Q: What does transition-state theory on HSE06-D3(BJ)//r2SCAN+rVV10 give for tetrakis(ethylmethylamido)hafnium adsorbed on amorphous Si3N4 with 4.3 NH2 and 4.3 NH per nm² (2.33 nm² cell) (remark: not checked against measurements; one patch of a glass that a learned potential made; the slab has a lower form)?
A: The Arrhenius parameter E_a of molecular desorption at 250 °C is 1.25 eV, the log10 k_des (k_des in s⁻¹) for desorption of the intact molecule at 150 °C is 6.4, the log10 k_des (k_des in s⁻¹) for desorption of the intact molecule at 250 °C is 9.3, the log10 k_des (k_des in s⁻¹) for desorption of the intact molecule at 350 °C is 11.2 and the log10 k_des (k_des in s⁻¹) for desorption of the intact molecule at 450 °C is 12.6.

Task: estimate the transition-state theory on optB88-vdW//r2SCAN+rVV10 result for (1,3-cyclohexadiene)(p-cymene)ruthenium adsorbed on a full inhibitor layer of (dimethylamino)trimethylsilane (bound by SiMe3(NMe2) → SiC5H14N* + ½ H2; 1.9 per nm²), less one molecule per cell, on bare Ru(0001) slab (A = 1.57 nm² per cell) (remark: not checked against measurements; with estimated vibrations).
Answer: Arrhenius parameter E_a of molecular desorption at 250 °C 1.96 eV, log10 k_des (k_des in s⁻¹) for desorption of the intact molecule at 150 °C -3.7, log10 k_des (k_des in s⁻¹) for desorption of the intact molecule at 250 °C 0.8 and log10 k_des (k_des in s⁻¹) for desorption of the intact molecule at 350 °C 3.9

Task: estimate the transition-state theory on optB88-vdW//r2SCAN+rVV10 result for (dimethylamino)dimethyl(3,3,3-trifluoropropyl)silane adsorbed on methylated amorphous SiO2 (a model of SiOCH), with 2.8 Si-CH3 and 1.4 OH per nm² (1.45 nm² cell) (remark: not checked against measurements; one patch of a glass that a learned potential made; the slab may have a lower form).
Answer: Arrhenius parameter E_a of molecular desorption at 250 °C 1.06 eV, log10 k_des (k_des in s⁻¹) for desorption of the intact molecule at 150 °C 6.2, log10 k_des (k_des in s⁻¹) for desorption of the intact molecule at 250 °C 8.7, log10 k_des (k_des in s⁻¹) for desorption of the intact molecule at 350 °C 10.3 and log10 k_des (k_des in s⁻¹) for desorption of the intact molecule at 450 °C 11.4

Q: What does transition-state theory on r2SCAN+rVV10 give for acetic acid adsorbed on a-Ta2O5 with a surface OH coverage of 4.7 per nm² (A = 1.27 nm² per cell) (remark: not checked against measurements; one patch of a glass that a learned potential made; the slab has a lower form)?
A: The Arrhenius parameter E_a of molecular desorption at 250 °C is 1.51 eV, the log10 of the pre-exponential factor for molecular desorption in s⁻¹ at 250 °C is 18.1, the log10 k_des (k_des in s⁻¹) for desorption of the intact molecule at 150 °C is 0.2, the log10 k_des (k_des in s⁻¹) for desorption of the intact molecule at 250 °C is 3.6, the log10 k_des (k_des in s⁻¹) for desorption of the intact molecule at 350 °C is 5.9 and the log10 k_des (k_des in s⁻¹) for desorption of the intact molecule at 450 °C is 7.6.

Task: estimate the transition-state theory on HSE06-D3(BJ)//r2SCAN+rVV10 result for HfCl4 adsorbed on a full inhibitor layer of (dimethylamino)trimethylsilane (bound by SiMe3(NMe2) + H* → SiC3H9* + C2H7N; 2.5 per nm²) on a-HfO2 with a surface OH coverage of 6.7 per nm² (A = 1.19 nm² per cell) (remark: not checked against measurements; one patch of a glass that a learned potential made; with estimated vibrations).
Answer: Arrhenius parameter E_a of molecular desorption at 250 °C 1.50 eV, log10 k_des (k_des in s⁻¹) for desorption of the intact molecule at 150 °C 1.1, log10 k_des (k_des in s⁻¹) for desorption of the intact molecule at 250 °C 4.5 and log10 k_des (k_des in s⁻¹) for desorption of the intact molecule at 350 °C 6.8

Task: estimate the transition-state theory on optB88-vdW//r2SCAN+rVV10 result for C6H6 adsorbed on bare TiN(100) (1.16 nm² cell) (remark: not checked against measurements).
Answer: Arrhenius parameter E_a of molecular desorption at 250 °C 0.68 eV, log10 k_des (k_des in s⁻¹) for desorption of the intact molecule at 150 °C 7.2, log10 k_des (k_des in s⁻¹) for desorption of the intact molecule at 250 °C 8.8, log10 k_des (k_des in s⁻¹) for desorption of the intact molecule at 350 °C 9.8 and log10 k_des (k_des in s⁻¹) for desorption of the intact molecule at 450 °C 10.5

Task: estimate the transition-state theory on r2SCAN+rVV10 result for FC6H4NH2 adsorbed on bare W(110) slab (A = 1.13 nm² per cell).
Answer: Arrhenius parameter E_a of molecular desorption at 250 °C 3.55 eV, log10 of the pre-exponential factor for molecular desorption in s⁻¹ at 250 °C 19.6, log10 k_des (k_des in s⁻¹) for desorption of the intact molecule at 150 °C -22.7, log10 k_des (k_des in s⁻¹) for desorption of the intact molecule at 250 °C -14.6, log10 k_des (k_des in s⁻¹) for desorption of the intact molecule at 350 °C -9.1 and log10 k_des (k_des in s⁻¹) for desorption of the intact molecule at 450 °C -5.2

Task: estimate the transition-state theory on rev-vdW-DF2//r2SCAN+rVV10 result for bis(cyclopentadienyl)cobalt adsorbed on a full inhibitor layer of acetylacetone (enol) (bound by Hacac → C5H7O2* + ½ H2; 2.7 per nm²) on bare Cu(111) slab (A = 1.48 nm² per cell) (remark: not checked against measurements; the inhibitors move aside, over an unknown barrier; with estimated vibrations).
Answer: Arrhenius parameter E_a of molecular desorption at 250 °C 0.55 eV, log10 k_des (k_des in s⁻¹) for desorption of the intact molecule at 150 °C 9.9, log10 k_des (k_des in s⁻¹) for desorption of the intact molecule at 250 °C 11.2 and log10 k_des (k_des in s⁻¹) for desorption of the intact molecule at 350 °C 12.0

Task: estimate the transition-state theory on optB88-vdW//r2SCAN+rVV10 result for bis(ethylcyclopentadienyl)ruthenium adsorbed on a full inhibitor layer of trimethoxy(propyl)silane (bound by Si(nPr)(OMe)3 → SiC5H13O2* + CH2O* + ½ H2; 2.0 per nm²), less one molecule per cell, on bare Mo(110) (1.54 nm² cell) (remark: not checked against measurements; with estimated vibrations).
Answer: Arrhenius parameter E_a of molecular desorption at 250 °C 2.05 eV, log10 k_des (k_des in s⁻¹) for desorption of the intact molecule at 150 °C -6.0, log10 k_des (k_des in s⁻¹) for desorption of the intact molecule at 250 °C -1.3 and log10 k_des (k_des in s⁻¹) for desorption of the intact molecule at 350 °C 1.8

Task: estimate the transition-state theory on rev-vdW-DF2//r2SCAN+rVV10 result for Mo(CO)6 adsorbed on a full inhibitor layer of 2,2,6,6-tetramethyl-3,5-heptanedione (enol) (bound by Hthd + OH* → C11H19O2* + H2O; 1.8 per nm²), less one molecule per cell, on a-Al2O3 with a surface OH coverage of 7.2 per nm² (A = 1.11 nm² per cell) (remark: not checked against measurements; one patch of a glass that a learned potential made; the slab has a lower form; with estimated vibrations).
Answer: Arrhenius parameter E_a of molecular desorption at 250 °C 0.45 eV, log10 k_des (k_des in s⁻¹) for desorption of the intact molecule at 150 °C 11.1, log10 k_des (k_des in s⁻¹) for desorption of the intact molecule at 250 °C 12.1 and log10 k_des (k_des in s⁻¹) for desorption of the intact molecule at 350 °C 12.8